Computed values

Within PBE0@PBE, the (010) surface of Lu2Se3 in Immm (5.5 Å film) is found to have an electron affinity of 3.14 eV.